r²SCAN+rVV10 with HSE06 band edges run on AlGa3N4(010) [wurtzite (11-20)] covered by WSe2(0001) finished: hole barrier from the film into the substrate = 1.27 eV, electron barrier from the substrate into the film = -1.05 eV
r²SCAN+rVV10 run on Ge(110) covered by InGaP2(112) [zincblende (110)], coincidence cell 2 (remark: not checked against measurements) finished: hole barrier from the film into the substrate = -0.81 eV, electron barrier from the substrate into the film = 0.21 eV
r²SCAN+rVV10 with dielectric-dependent hybrid r²SCAN band edges run on AlInAs2(112) [zincblende (110)] covered by Ge(110), coincidence cell 2 (remark: not checked against measurements) finished: hole barrier from the film into the substrate = 0.78 eV, electron barrier from the substrate into the film = -0.20 eV
r²SCAN+rVV10 with HSE06 band edges run on cubic SrZrO3(100) covered by InGaO3(11-20) finished: hole barrier from the film into the substrate = 0.48 eV, electron barrier from the substrate into the film = -1.07 eV
HSE06 run on I-42d CdGeAs2(110) on F-43m InP(110) (remark: not checked against measurements) finished: hole barrier from the film into the substrate = 0.45 eV, electron barrier from the substrate into the film = -0.48 eV
r²SCAN+rVV10 with HSE06 band edges run on tetragonal ZrO2(001) covered by BaMg2Bi2(0001) finished: hole barrier from the film into the substrate = 5.18 eV, electron barrier from the substrate into the film = 0.06 eV
r²SCAN+rVV10 with HSE06 band edges run on ZnGa2O4(111) covered by CaNb2O6(100) finished: hole barrier from the film into the substrate = -1.25 eV, electron barrier from the substrate into the film = -0.39 eV
r²SCAN+rVV10 with HSE06 band edges run on MgO(100) covered by Ba2ZnAs2(010) finished: hole barrier from the film into the substrate = 3.36 eV, electron barrier from the substrate into the film = -2.21 eV
r²SCAN+rVV10 run on AlP(100) covered by ZnSiAs2(100), coincidence cell 2 (remark: not checked against measurements) finished: hole barrier from the film into the substrate = 0.91 eV, electron barrier from the substrate into the film = 0.35 eV
r²SCAN+rVV10 with HSE06 band edges run on K2MgH4(001) covered by BaSrTi2O6(110) [perovskite (100)] finished: hole barrier from the film into the substrate = -0.93 eV, electron barrier from the substrate into the film = -2.23 eV
r²SCAN+rVV10 with HSE06 band edges run on ZrS3(001) covered by SnO(001) finished: hole barrier from the film into the substrate = 1.64 eV, electron barrier from the substrate into the film = -0.09 eV
r²SCAN+rVV10 with HSE06 band edges run on InGaO3(10-10) covered by NaTmS2(0001) (remark: 4f levels left out) finished: hole barrier from the film into the substrate = 2.10 eV, electron barrier from the substrate into the film = 1.97 eV
r²SCAN+rVV10 with HSE06 band edges run on P-4m2 AlGaAs2(100) [zincblende (110)] on P4/nmm LaCuOS(102) finished: hole barrier from the film into the substrate = 0.51 eV, electron barrier from the substrate into the film = -0.59 eV
r²SCAN+rVV10 with HSE06 band edges run on CdZnTe2(112) [zincblende (110)] covered by GaSb(110) (remark: not checked against measurements) finished: hole barrier from the film into the substrate = 0.70 eV, electron barrier from the substrate into the film = -0.22 eV
r²SCAN+rVV10 with HSE06 band edges run on RbHoO2(0001) covered by ZnSe2(110) (remark: 4f levels left out) finished: hole barrier from the film into the substrate = 0.48 eV, electron barrier from the substrate into the film = -2.93 eV
r²SCAN+rVV10 with HSE06 band edges run on P63/mmc MgMoN2(0001) on Pnma Ca2GeO4(010) finished: hole barrier from the film into the substrate = 5.67 eV, electron barrier from the substrate into the film = 1.49 eV
r²SCAN+rVV10 with HSE06 band edges run on Pnma MoO3(100) on R-3m LaCuO2(01-12) finished: hole barrier from the film into the substrate = -2.30 eV, electron barrier from the substrate into the film = -2.92 eV
r²SCAN+rVV10 with HSE06 band edges run on RbHoSe2(10-14) covered by Nb2O5(100) (remark: 4f levels left out) finished: hole barrier from the film into the substrate = -3.32 eV, electron barrier from the substrate into the film = -1.78 eV
r²SCAN+rVV10 with HSE06 band edges run on Ag3PS4(010) covered by TlSbTe2(0001) finished: hole barrier from the film into the substrate = 1.73 eV
r²SCAN+rVV10 with HSE06 band edges run on hexagonal MoTe2(0001) covered by CoCr2O4(111) finished: hole barrier from the film into the substrate = -1.16 eV, electron barrier from the substrate into the film = 1.48 eV
r²SCAN+rVV10 with HSE06 band edges run on tetragonal BaTiO3(100) covered by rhombohedral MoS2(0001) finished: hole barrier from the film into the substrate = 1.40 eV, electron barrier from the substrate into the film = -0.47 eV
r²SCAN+rVV10 with dielectric-dependent hybrid r²SCAN band edges run on AlInP2(100) [zincblende (110)] covered by ZnSnAs2(110) (remark: not checked against measurements) finished: hole barrier from the film into the substrate = 0.83 eV, electron barrier from the substrate into the film = -0.91 eV
r²SCAN+rVV10 with HSE06 band edges run on Fd-3m Ca2Ta2O7(100) on P21/c La2SiO5(100) finished: hole barrier from the film into the substrate = 0.62 eV, electron barrier from the substrate into the film = -1.91 eV
r²SCAN+rVV10 with HSE06 band edges run on AlSb(110) covered by PtO2(010) finished: hole barrier from the film into the substrate = -0.73 eV, electron barrier from the substrate into the film = -0.17 eV